First-principles data

potassium lithium copper arsenide KLi<sub>2</sub>Cu<sub>3</sub>As<sub>2</sub> (No. 166) / DFT-r2SCAN / computed least direct gap: 0.39 eV
NbH (Cccm) / DFT-r2SCAN / unscreened plasma energy of free electrons: 5.74 eV / least unscreened plasma energy over polarisations: 5.48 eV / lowest plasmon: 21.33 eV / plasmonic quality −ε1/ε2 at 633 nm: 0.02 / sunlight absorbed by an opaque piece: 41 % / daylight through a 10 nm film: 22 %
intermetallic CaIr<sub>2</sub>Al<sub>2</sub> (No. 127) / DFT-r2SCAN / width of hyperbolic range: 0.00 eV / mean interband ε2 from 800 to 2500 nm: 21
Pd3AuB (C2/m) / DFT-r2SCAN / interband ε2 (0.5 eV): 57 / interband ε2 (0.75 eV): 42 / interband ε2 (1 eV): 28 / interband ε2 (1.25 eV): 20 / interband ε2 (1.5 eV): 17 / interband ε2 (2 eV): 13